Relaxed structures from a DFT study of In on Hf's site near the interface of amorphous HfO2 on amorphous InGaZn4O7

They can include metastable forms and reference structures, such as a clean host or a free molecule. Learned potentials proposed many of the starting structures, and made any amorphous part.

A periodic cell (Ga11Hf39In12O157Zn44, charge -1), relaxed in r2SCAN:
263
Lattice="11 0 0 0 11 0 0 0 26.5684" pbc="T T T"
O 4.386 8.614 0.159
O 10.956 7.118 0.556
O 2.944 6.488 0.688
In 1.456 2.496 0.857
O 6.784 8.966 0.908
O 9.72 9.493 0.863
Zn 0.175 10.762 1.049
Zn 7.342 7.101 1.101
O 6.177 5.543 1.33
Zn 5.907 1.786 1.411
O 1.289 4.464 1.492
Zn 2.857 8.367 1.461
O 5.165 10.973 1.532
O 1.849 9.948 1.588
In 7.996 10.514 1.572
O 10.857 1.559 2.036
Zn 4.429 6.024 1.971
Zn 3.33 0.056 2.173
Zn 10.169 7.928 2.17
O 7.803 1.435 2.325
O 2.624 1.855 2.49
Zn 5.545 9.139 2.485
O 5.413 3.22 2.594
O 8.904 4.119 2.687
Zn 6.927 4.359 2.7
Ga 9.303 2.354 2.782
O 8.429 7.252 2.781
O 4.255 7.803 2.893
Zn 1.479 5.174 3.228
O 3.459 5.419 3.621
O 7.053 9.953 3.574
Zn 0.989 1.837 3.724
In 3.74 3.211 3.738
O 0.119 6.505 3.66
O 10.258 9.174 3.91
O 3.995 10.589 4.031
In 9.048 5.71 4.123
Zn 5.8 0.237 4.373
Zn 8.209 8.68 4.436
O 9.963 1.879 4.526
O 1.724 3.523 4.456
O 7.093 4.883 4.63
Ga 3.635 7.052 4.603
O 2.196 8.35 4.587
Zn 10.139 10.938 4.722
Ga 0.406 7.959 4.766
O 5.033 2.06 5.038
O 1.268 0.295 5.101
Ga 2.739 10.032 5.175
Zn 6.367 3.364 5.475
O 8.276 7.202 5.669
O 5.05 7.379 5.732
Zn 1.048 4.693 5.924
O 10.047 4.965 5.869
Zn 9.563 3.072 6.11
Zn 6.532 6.144 6.104
O 8.901 10.401 6.114
O 2.374 6.095 6.278
O 6.016 10.845 6.38
Ga 1.181 1.358 6.645
O 0.09 7.944 6.573
O 7.77 2.427 6.736
Zn 4.676 1.295 6.766
Zn 5.366 8.99 6.753
Ga 7.692 0.508 6.943
O 0.46 3.003 6.933
O 5.347 4.506 6.876
O 3.299 9.499 6.891
In 9.465 6.587 7.329
O 2.852 1.138 7.401
Zn 10.204 9.574 7.378
Zn 3.713 5.311 7.482
Zn 1.991 7.669 7.551
O 0.096 0.314 7.713
O 7.622 5.541 7.969
In 6.58 3.662 8.417
O 6.346 8.353 8.355
O 5.234 2.021 8.495
Ga 2.663 10.468 8.47
Zn 0.644 3.895 8.726
O 10.684 5.578 8.73
O 7.702 0.28 8.755
O 3.495 6.911 8.843
O 9.402 8.398 8.753
O 1.45 9.101 8.83
O 2.607 4.157 8.883
Zn 3.32 2.369 9.204
Ga 0.234 0.939 9.451
Zn 4.634 8.368 9.471
Zn 5.739 0.563 9.64
In 6.732 6.473 9.612
O 4.194 10.262 9.595
O 2.04 0.788 9.832
O 10.669 2.611 9.814
In 7.705 9.355 9.807
O 5.346 4.901 10.018
In 10.951 8.956 10.325
Zn 8.269 1.363 10.436
O 7.367 3.129 10.399
In 3.289 5.522 10.45
O 10.099 10.893 10.393
Ga 10.278 5.928 10.466
O 8.428 6.13 10.875
O 6.053 8.008 10.868
O 4.083 2.105 11.027
O 0.543 7.115 11.067
O 6.901 10.997 11.1
Zn 5.575 3.368 11.366
O 8.941 8.872 11.498
In 3.317 10.993 11.533
Zn 8.409 4.277 11.635
O 10.411 4.56 11.716
Zn 10.755 2.636 11.78
O 1.57 9.796 11.909
O 2.284 4.601 12.068
O 3.705 6.914 12.067
Zn 2.06 7.962 12.187
O 9.07 1.607 12.303
Zn 9.4 10.635 12.259
Zn 2.743 2.671 12.389
Zn 8.295 7.399 12.557
Ga 5.154 7.959 12.6
O 4.706 9.753 12.576
O 1.017 1.819 12.947
Zn 6.364 10.799 12.952
Zn 0.547 5.458 13.072
O 5.125 4.028 13.153
O 3.703 0.947 13.447
O 6.546 7.021 13.41
O 8.161 4.104 13.547
Zn 3.461 5.117 13.622
Zn 1.034 10.86 13.688
O 6.526 1.634 13.781
O 1.389 7.113 13.78
Ga 8.263 2.278 13.892
O 9.555 6.654 13.864
O 10.201 9.964 13.877
Zn 6.463 5.084 13.982
O 7.176 9.588 14.249
Zn 10.737 8.117 14.345
O 2.936 3.207 14.38
O 10.918 4.255 14.608
Zn 4.066 10.27 14.609
Hf 4.79 2.246 14.688
O 4.508 8.195 14.678
O 2.179 9.707 14.863
Hf 1.122 2.684 14.978
O 9.33 1.521 15.185
Hf 9.265 5.239 15.328
O 3.102 5.752 15.438
Hf 2.577 7.709 15.437
Hf 8.731 10.326 15.375
Hf 6.502 7.843 15.525
O 0.984 0.837 15.565
O 7.26 5.886 15.601
O 4.728 0.697 16.01
O 5.095 3.775 16.033
O 8.457 8.341 16.104
O 8.187 3.73 16.203
O 0.638 7.934 16.158
O 7.498 0.486 16.497
O 10.237 9.989 16.623
O 1.816 3.312 16.789
O 5.852 9.136 16.949
Hf 1.3 10.274 16.861
O 5.395 6.606 17.003
Hf 3.369 4.644 17.145
O 9.8 6.012 17.09
Hf 8.702 2.049 17.25
O 2.901 8.793 17.18
Hf 6.6 4.734 17.379
Hf 10.09 8.012 17.474
Hf 5.819 0.11 17.685
O 1.931 0.707 18.049
O 10.24 3.514 18.075
Hf 4.496 7.981 18.187
O 10.168 1.028 18.281
O 7.265 2.936 18.348
O 2.948 6.254 18.301
Hf 0.903 2.312 18.51
O 4.888 4.317 18.493
O 0.326 9.366 18.639
O 7.695 5.85 18.735
O 7.537 0.371 18.94
O 8.728 8.68 18.904
O 4.821 9.861 18.963
O 5.119 1.568 19.154
O 2.321 3.821 19.18
Hf 9.572 5.117 19.184
O 0.221 6.783 19.26
Hf 9.356 10.611 19.562
O 5.616 7.389 19.84
Hf 4.19 3.227 20.082
Hf 1.834 5.683 20.073
Hf 7.195 2.004 20.325
Hf 7.646 7.677 20.283
O 8.643 3.661 20.413
Hf 1.074 8.81 20.383
O 0.624 2.012 20.511
O 2.323 10.342 20.498
O 2.724 7.576 20.625
In 4.338 10.983 20.587
O 10.947 4.67 20.746
O 8.982 1.133 20.839
O 8.973 6.408 20.943
O 5.893 3.439 21.118
O 10.85 10.353 21.052
O 3.295 1.747 21.2
O 3.55 5.004 21.178
O 8.342 9.521 21.275
O 6.221 0.528 21.431
Hf 10.01 2.743 21.571
Hf 4.68 7.411 21.679
Hf 1.602 0.73 21.819
O 4.682 9.403 21.999
O 10.938 7.992 22.063
O 6.718 7.978 22.156
O 1.384 5.948 22.322
Hf 10.215 5.89 22.466
O 7.849 2.531 22.689
O 5.729 5.892 22.676
Hf 6.572 10.042 22.699
Hf 9.862 9.864 22.832
O 10.854 1.162 22.945
O 1.745 3.303 23.01
Hf 6.54 4.075 22.977
O 1.661 9.724 22.977
Hf 2.981 4.725 23.141
O 10.296 3.938 23.214
O 8.268 5.481 23.446
O 3.532 7.2 23.365
Hf 1.522 7.721 23.451
O 8.272 10.873 23.576
O 4.627 3.494 23.652
O 2.366 1.008 23.779
O 8.829 8.257 23.786
Hf 7.096 7.074 24.094
O 5.713 0.595 24.248
Hf 0.545 2.477 24.485
O 10.964 6.715 24.487
O 6.043 8.875 24.524
Hf 7.755 1.509 24.648
O 10.795 9.65 24.711
Hf 4.055 1.89 24.851
Zn 9.132 4.138 24.902
O 2.471 5.641 24.914
O 7.178 3.579 24.988
Hf 1.841 10.437 24.969
O 9.542 2.087 25.111
O 5.591 6.122 25.284
O 2.163 8.423 25.269
Hf 3.896 7.157 25.485
O 2.387 2.885 25.618
Hf 9.85 8.088 25.632
O 3.651 0.02 25.772
O 10.972 4.1 25.76
O 8.192 6.986 25.914
O 0.812 0.852 26.057
Hf 5.549 10.18 26.056
O 7.264 0.404 26.331
Zn 5.897 4.4 26.267
O 5.093 2.609 26.39
Hf 1.086 5.628 26.42

A periodic cell (Ga11Hf39In12O157Zn44, charge +1), relaxed in HSE06:
263
Lattice="11 0 0 0 11 0 0 0 26.5684" pbc="T T T"
O 4.392 8.641 0.143
O 10.988 7.135 0.502
O 2.957 6.53 0.662
O 9.757 9.504 0.78
In 1.487 2.485 0.857
O 6.811 8.974 0.869
Zn 0.231 10.757 1.028
Zn 7.373 7.098 1.064
O 6.192 5.547 1.302
Zn 5.923 1.795 1.405
Zn 2.88 8.39 1.449
O 1.34 4.46 1.471
In 8.032 10.512 1.506
O 5.168 10.986 1.496
O 1.867 9.951 1.643
Zn 4.437 6.024 1.938
O 10.894 1.567 1.997
Zn 10.202 7.912 2.141
Zn 3.349 0.067 2.211
O 7.85 1.423 2.243
O 2.643 1.867 2.49
Zn 5.591 9.166 2.452
O 5.412 3.225 2.579
Ga 9.329 2.349 2.738
O 8.91 4.107 2.674
Zn 6.93 4.364 2.69
O 8.464 7.229 2.747
O 4.305 7.82 2.845
Zn 1.502 5.16 3.227
O 7.092 9.956 3.542
O 3.481 5.441 3.614
O 0.13 6.481 3.648
Zn 1.006 1.836 3.728
In 3.758 3.214 3.738
O 10.287 9.143 3.893
O 4.016 10.556 4.042
In 9.063 5.684 4.108
Zn 5.816 0.201 4.395
O 1.752 3.521 4.45
Zn 8.23 8.625 4.363
O 9.98 1.859 4.475
Ga 3.716 7.101 4.515
O 7.105 4.862 4.617
O 2.224 8.31 4.61
Zn 10.15 10.916 4.689
Ga 0.425 7.921 4.762
O 5.032 2.061 5.037
O 1.286 0.281 5.11
Ga 2.746 10.009 5.18
Zn 6.372 3.356 5.489
O 8.293 7.17 5.648
O 5.069 7.376 5.707
Zn 1.033 4.628 5.946
O 10.039 4.924 5.854
Zn 9.564 3.028 6.079
Zn 6.54 6.126 6.078
O 8.933 10.438 6.112
O 2.304 6.007 6.4
O 6.034 10.843 6.389
O 0.069 7.907 6.56
Ga 1.189 1.304 6.674
O 7.775 2.409 6.748
Zn 4.672 1.292 6.766
Zn 5.372 8.98 6.75
Ga 7.704 0.502 6.944
O 5.366 4.491 6.901
O 3.327 9.505 6.887
O 0.435 2.933 6.954
In 9.472 6.524 7.308
Zn 10.181 9.536 7.333
O 2.86 1.117 7.428
Zn 3.704 5.251 7.503
Zn 1.952 7.561 7.594
O 0.167 0.221 7.76
O 7.639 5.5 7.988
In 6.589 3.629 8.42
O 6.354 8.315 8.354
O 5.252 1.995 8.515
Ga 2.672 10.41 8.466
Zn 0.636 3.836 8.749
O 9.393 8.358 8.726
O 7.728 0.237 8.756
O 10.645 5.51 8.76
O 2.601 4.094 8.939
O 3.512 6.835 8.902
O 1.503 9.006 8.866
Zn 3.326 2.308 9.22
Zn 4.635 8.314 9.435
Ga 0.273 0.863 9.487
Zn 5.785 0.483 9.573
In 6.744 6.408 9.61
O 4.229 10.218 9.574
In 7.703 9.302 9.776
O 2.074 0.704 9.851
O 10.756 2.532 9.912
O 5.358 4.854 10.046
In 10.911 8.866 10.243
Zn 8.266 1.345 10.442
O 7.37 3.095 10.414
O 10.147 10.805 10.421
In 3.309 5.434 10.471
Ga 10.26 5.848 10.496
O 6.063 7.935 10.843
O 8.413 6.057 10.909
O 4.037 2.082 11.074
O 0.494 7.078 11.08
O 6.931 10.958 11.097
Zn 5.562 3.312 11.364
O 8.896 8.792 11.47
In 3.381 10.963 11.499
Zn 8.414 4.213 11.674
O 10.418 4.503 11.774
Zn 10.794 2.57 11.878
O 1.654 9.765 11.913
O 2.28 4.551 12.127
O 3.698 6.848 12.105
Zn 2.046 7.898 12.116
Zn 9.3 10.562 12.203
O 9.083 1.579 12.323
Zn 2.749 2.621 12.506
Ga 5.154 7.932 12.506
O 4.702 9.705 12.538
Zn 8.248 7.329 12.554
Zn 6.31 10.803 12.934
Zn 0.565 5.438 13.104
O 0.994 1.746 13.201
O 5.13 3.99 13.172
O 3.792 0.937 13.459
O 6.456 7.012 13.46
Zn 1 10.749 13.508
O 8.178 4.09 13.607
Zn 3.498 5.131 13.604
O 6.573 1.612 13.826
O 1.339 7.192 13.778
O 10.158 9.983 13.841
Ga 8.306 2.262 13.912
O 9.524 6.635 13.892
Zn 6.458 5.043 14.066
O 7.125 9.594 14.246
Zn 10.668 8.132 14.321
O 2.941 3.166 14.493
Hf 4.841 2.268 14.709
O 10.985 4.262 14.703
Zn 3.998 10.339 14.677
O 4.407 8.346 14.771
O 2.023 9.948 14.996
O 9.398 1.528 15.215
Hf 1.14 2.697 15.152
Hf 8.678 10.372 15.321
Hf 9.275 5.229 15.361
O 3.104 5.865 15.379
Hf 2.52 7.788 15.395
Hf 6.437 7.865 15.512
O 7.283 5.923 15.651
O 5.182 3.856 15.986
O 4.704 0.761 16.076
O 8.409 8.387 16.056
O 0.584 8.043 16.171
O 8.225 3.737 16.258
O 7.471 0.534 16.458
O 1.109 1.203 16.532
O 10.186 10.059 16.565
O 1.871 3.56 16.869
O 5.307 6.592 16.98
O 5.847 9.137 16.973
Hf 1.197 10.193 16.965
Hf 3.459 4.799 17.093
O 9.815 6.046 17.131
O 2.824 8.793 17.207
Hf 8.689 2.016 17.287
Hf 6.622 4.732 17.396
Hf 9.935 8.063 17.399
Hf 5.818 0.121 17.689
O 10.306 3.519 18.108
Hf 4.461 7.999 18.188
O 10.153 1.035 18.331
Hf 0.891 2.329 18.426
O 7.277 2.967 18.365
O 2.956 6.273 18.351
O 4.89 4.304 18.478
O 0.148 9.358 18.627
O 1.994 0.29 18.692
O 7.684 5.881 18.75
O 7.553 0.433 18.893
O 8.624 8.695 18.852
O 4.778 9.889 18.948
O 5.122 1.583 19.15
Hf 9.537 5.114 19.228
O 2.293 3.768 19.295
O 0.307 6.887 19.421
Hf 9.332 10.606 19.567
O 5.598 7.418 19.82
O 2.183 10.546 19.919
Hf 4.183 3.234 20.066
Hf 1.863 5.646 20.114
Hf 7.193 2.022 20.341
Hf 7.624 7.678 20.275
Hf 0.96 8.662 20.328
O 8.641 3.668 20.392
O 0.595 2.014 20.457
In 4.372 0.006 20.575
O 2.717 7.677 20.619
O 10.94 4.685 20.737
O 8.974 1.125 20.851
O 8.982 6.418 20.919
O 10.873 10.345 21.013
O 5.88 3.442 21.117
O 3.276 1.68 21.153
O 3.596 5.074 21.163
O 8.368 9.498 21.225
O 6.237 0.526 21.407
Hf 10.016 2.743 21.55
Hf 4.677 7.432 21.661
Hf 1.55 0.74 21.767
O 10.898 8.009 22.03
O 4.637 9.447 21.963
O 6.689 8.035 22.14
O 1.399 5.992 22.288
Hf 10.229 5.893 22.461
O 5.759 5.923 22.644
O 7.849 2.553 22.65
O 1.805 9.759 22.677
Hf 6.508 10.085 22.743
Hf 9.803 9.861 22.759
O 10.89 1.217 22.896
O 1.79 3.384 23.024
Hf 6.561 4.104 22.959
Hf 3.035 4.801 23.148
O 10.31 3.948 23.184
O 3.523 7.166 23.322
O 8.284 5.512 23.418
Hf 1.523 7.798 23.373
O 8.26 10.895 23.533
O 4.647 3.536 23.64
O 2.369 1.051 23.699
O 8.807 8.31 23.776
Hf 7.101 7.098 24.077
O 5.721 0.595 24.203
O 10.988 6.745 24.417
Hf 0.58 2.523 24.46
O 5.997 8.876 24.505
O 10.937 9.564 24.512
Hf 7.775 1.53 24.629
Hf 4.073 1.928 24.831
Zn 9.155 4.151 24.887
O 2.514 5.647 24.933
Hf 1.888 10.496 24.865
O 7.207 3.596 24.952
O 9.568 2.096 25.062
O 2.252 8.495 25.143
O 5.606 6.148 25.252
Hf 3.909 7.195 25.458
O 2.401 2.865 25.623
Hf 9.885 8.102 25.582
O 3.66 0.05 25.707
O 10.996 4.118 25.73
O 8.239 6.996 25.872
O 0.842 0.819 25.995
Hf 5.55 10.197 26.056
Zn 5.926 4.419 26.24
O 7.285 0.394 26.274
O 5.141 2.608 26.345
Hf 1.122 5.625 26.42

A periodic cell (Ga11Hf39In12O157Zn44, net moment 1 μB), relaxed in HSE06:
263
Lattice="11 0 0 0 11 0 0 0 26.5684" pbc="T T T"
O 4.397 8.617 0.112
O 10.963 7.116 0.529
O 2.946 6.497 0.654
In 1.48 2.489 0.838
O 9.736 9.496 0.84
O 6.8 8.969 0.875
Zn 0.201 10.765 1.021
Zn 7.35 7.093 1.074
O 6.176 5.537 1.313
Zn 5.906 1.784 1.392
Zn 2.862 8.385 1.39
O 1.315 4.457 1.465
In 8.009 10.514 1.518
O 5.156 10.973 1.498
O 1.855 9.949 1.605
Zn 4.419 6.016 1.931
O 10.88 1.571 2.004
Zn 3.332 0.062 2.189
Zn 10.183 7.915 2.159
O 7.831 1.421 2.267
Zn 5.57 9.169 2.441
O 2.629 1.864 2.48
O 5.404 3.208 2.588
Ga 9.316 2.344 2.744
O 8.897 4.103 2.683
Zn 6.917 4.353 2.692
O 8.444 7.222 2.763
O 4.281 7.823 2.822
Zn 1.489 5.16 3.216
O 3.468 5.444 3.618
O 7.072 9.949 3.55
Zn 0.995 1.835 3.718
In 3.743 3.208 3.732
O 0.119 6.474 3.667
O 10.276 9.137 3.915
O 3.996 10.559 4.034
In 9.047 5.679 4.113
Zn 5.797 0.201 4.389
O 1.739 3.52 4.446
Zn 8.211 8.62 4.367
O 9.968 1.856 4.483
Ga 3.713 7.116 4.493
O 7.087 4.86 4.62
O 2.215 8.309 4.622
Zn 10.139 10.914 4.696
Ga 0.416 7.915 4.776
O 5.013 2.06 5.041
O 1.276 0.282 5.109
Ga 2.737 10.012 5.182
Zn 6.354 3.354 5.49
O 8.274 7.17 5.657
O 5.056 7.384 5.696
Zn 1.014 4.626 5.94
O 10.018 4.921 5.858
Zn 9.551 3.024 6.082
Zn 6.522 6.128 6.077
O 8.924 10.44 6.121
O 2.272 5.997 6.429
O 6.024 10.841 6.385
O 0.053 7.907 6.572
Ga 1.18 1.306 6.671
O 7.76 2.41 6.747
Zn 4.662 1.283 6.767
Zn 5.358 8.979 6.761
Ga 7.69 0.502 6.947
O 5.357 4.502 6.902
O 3.327 9.524 6.888
O 0.424 2.933 6.951
In 9.456 6.527 7.311
Zn 10.167 9.539 7.347
O 2.849 1.125 7.429
Zn 3.691 5.25 7.507
Zn 1.923 7.543 7.623
O 0.163 0.221 7.761
O 7.632 5.505 7.996
In 6.582 3.636 8.422
O 6.343 8.318 8.363
O 5.249 1.997 8.506
Ga 2.666 10.413 8.471
Zn 0.64 3.846 8.743
O 10.653 5.524 8.746
O 9.384 8.364 8.742
O 7.72 0.236 8.757
O 2.602 4.098 8.942
O 3.509 6.843 8.909
O 1.494 9.011 8.867
Zn 3.326 2.312 9.216
Ga 0.271 0.872 9.485
Zn 4.631 8.321 9.465
Zn 5.779 0.497 9.584
In 6.736 6.422 9.617
O 4.223 10.225 9.577
In 7.694 9.308 9.795
O 2.071 0.714 9.853
O 10.745 2.541 9.89
O 5.362 4.857 10.042
In 10.91 8.884 10.263
Zn 8.272 1.341 10.445
O 7.373 3.094 10.405
O 10.143 10.825 10.429
In 3.317 5.443 10.477
Ga 10.257 5.862 10.479
O 8.415 6.071 10.899
O 6.064 7.947 10.861
O 4.056 2.084 11.059
O 0.493 7.085 11.078
O 6.929 10.965 11.098
Zn 5.575 3.317 11.37
O 8.91 8.812 11.48
In 3.384 10.971 11.508
Zn 8.414 4.223 11.661
O 10.417 4.511 11.746
Zn 10.782 2.581 11.856
O 1.652 9.767 11.894
O 2.282 4.566 12.112
O 3.71 6.866 12.098
Zn 2.054 7.904 12.115
Zn 9.32 10.573 12.235
O 9.08 1.582 12.323
Zn 2.757 2.633 12.473
O 4.726 9.731 12.536
Zn 8.265 7.343 12.554
Ga 5.154 7.948 12.556
Zn 6.34 10.807 12.948
O 1.002 1.752 13.141
Zn 0.534 5.479 13.083
O 5.134 4.008 13.162
O 3.772 0.945 13.454
O 6.492 7.021 13.455
Zn 1.018 10.759 13.505
O 8.172 4.088 13.583
Zn 3.484 5.122 13.62
O 6.56 1.625 13.808
O 1.36 7.193 13.773
Ga 8.296 2.263 13.918
O 9.552 6.633 13.87
O 10.187 9.984 13.865
Zn 6.463 5.056 14.047
O 7.18 9.597 14.246
O 2.95 3.187 14.444
Zn 10.684 8.126 14.356
Hf 4.835 2.279 14.706
O 10.966 4.276 14.652
O 4.449 8.327 14.714
Zn 4.028 10.339 14.672
O 2.056 9.932 14.958
Hf 1.135 2.727 15.077
O 9.385 1.517 15.204
Hf 9.268 5.231 15.35
O 3.116 5.853 15.404
Hf 2.562 7.778 15.386
Hf 8.715 10.355 15.367
Hf 6.5 7.871 15.52
O 7.292 5.914 15.633
O 5.166 3.849 15.998
O 4.727 0.759 16.052
O 8.461 8.361 16.087
O 8.212 3.724 16.228
O 0.631 8.022 16.167
O 0.994 1.198 16.349
O 7.491 0.526 16.473
O 10.219 10.024 16.612
O 1.858 3.542 16.813
O 5.872 9.157 16.948
Hf 1.24 10.217 16.917
O 5.36 6.614 16.976
Hf 3.44 4.786 17.139
O 9.824 6.03 17.098
O 2.889 8.813 17.159
Hf 8.701 2.033 17.298
Hf 6.631 4.743 17.395
Hf 10.053 8.025 17.473
Hf 5.83 0.147 17.698
O 10.269 3.528 18.078
O 2.115 0.605 18.238
Hf 4.505 8.016 18.167
O 10.18 1.038 18.326
O 2.978 6.318 18.342
Hf 0.904 2.362 18.383
O 7.295 2.988 18.375
O 4.911 4.332 18.481
O 0.302 9.372 18.633
O 7.711 5.902 18.738
O 7.575 0.453 18.902
O 8.712 8.71 18.887
O 4.829 9.889 18.946
O 5.138 1.592 19.145
O 2.325 3.828 19.197
Hf 9.571 5.139 19.211
O 0.244 6.834 19.291
Hf 9.352 10.633 19.583
O 5.612 7.423 19.822
Hf 4.188 3.237 20.065
Hf 1.839 5.683 20.095
Hf 7.646 7.687 20.27
O 0.658 2.019 20.42
Hf 7.202 2.037 20.364
O 8.671 3.683 20.419
Hf 1.06 8.79 20.384
O 2.308 10.378 20.376
In 4.345 10.984 20.578
O 10.968 4.686 20.723
O 2.703 7.595 20.676
O 8.994 1.156 20.851
O 8.987 6.423 20.93
O 10.856 10.354 21.039
O 5.886 3.47 21.105
O 3.319 1.738 21.178
O 3.557 5.021 21.171
O 8.349 9.528 21.252
O 6.228 0.519 21.393
Hf 10.084 2.75 21.518
Hf 4.685 7.42 21.669
Hf 1.611 0.742 21.763
O 10.938 7.998 22.048
O 4.677 9.414 21.983
O 6.721 7.997 22.134
O 1.38 5.946 22.313
Hf 10.211 5.895 22.472
O 7.78 2.518 22.661
O 5.746 5.916 22.657
Hf 6.562 10.054 22.692
Hf 9.852 9.853 22.809
O 10.885 1.197 22.887
O 1.698 9.726 22.895
O 1.745 3.313 22.984
Hf 6.535 4.092 22.972
Hf 2.981 4.733 23.131
O 10.293 3.94 23.172
O 3.537 7.18 23.346
O 8.273 5.489 23.432
Hf 1.533 7.731 23.416
O 4.625 3.512 23.64
O 8.275 10.869 23.553
O 2.377 1.016 23.729
O 8.839 8.259 23.764
Hf 7.104 7.087 24.077
O 5.721 0.591 24.213
Hf 0.554 2.481 24.458
O 10.972 6.723 24.456
O 6.051 8.881 24.494
Hf 7.754 1.513 24.612
O 10.83 9.633 24.654
Hf 4.059 1.894 24.826
Zn 9.141 4.128 24.878
O 2.476 5.641 24.901
Hf 1.86 10.449 24.904
O 7.191 3.581 24.966
O 9.55 2.085 25.057
O 2.186 8.438 25.219
O 5.602 6.128 25.26
Hf 3.901 7.155 25.454
O 2.391 2.876 25.597
Hf 9.866 8.092 25.61
O 3.657 0.023 25.721
O 10.98 4.1 25.727
O 8.21 6.998 25.888
O 0.832 0.844 26.015
Hf 5.554 10.185 26.03
Zn 5.908 4.4 26.244
O 7.268 0.4 26.291
O 5.105 2.604 26.357
Hf 1.092 5.62 26.402
